Computed values

When a surface Cu atom (bonded to 9 Cu, and to Zr of the adsorbate; 0.3 Å below the adsorbate-free surface's top heavy atom) beside intact adsorbed ZrI4 on clean (111) surface of copper (surface coverage 1.14 nm⁻²) is calculated with RPBE ΔSCF on r²SCAN+rVV10 geometries (remark: its lab check passed, but had no case like this), the core-level Cu 2p3/2 binding energy (from the Fermi level, calibrated to one measured line) is 933.31 eV and the core-level Cu 2p3/2 binding-energy shift (relative to the substrate's own line) is 0.50 eV.